Computed values

GaCaB3O7 [Cmme, #67] / r²SCAN / √⟨u²⟩ per Cartesian component for Ca at 0 K: 0.052 angstrom / √⟨u²⟩ per Cartesian component for Ga at 0 K: 0.035 angstrom / √⟨u²⟩ per Cartesian component for B at 0 K: 0.049 angstrom / √⟨u²⟩ per Cartesian component for O at 0 K: 0.049 angstrom
LaCuOS [P4/nmm] / r²SCAN / √⟨u²⟩ per Cartesian component for La at 0 K: 0.033 angstrom / √⟨u²⟩ per Cartesian component for Cu at 0 K: 0.059 angstrom / √⟨u²⟩ per Cartesian component for O at 0 K: 0.056 angstrom / √⟨u²⟩ per Cartesian component for S at 0 K: 0.053 angstrom
Hf2MgO5 [Cmcm, #63] / r²SCAN / √⟨u²⟩ per Cartesian component for Mg at 0 K: 0.051 angstrom / √⟨u²⟩ per Cartesian component for Hf at 0 K: 0.027 angstrom / √⟨u²⟩ per Cartesian component for O at 0 K: 0.055 angstrom
BaMoO3 [C2221] / r2SCAN+U / √⟨u²⟩ per Cartesian component for Ba at 0 K: 0.043 angstrom / √⟨u²⟩ per Cartesian component for Mo at 0 K: 0.033 angstrom / √⟨u²⟩ per Cartesian component for O at 0 K: 0.060 angstrom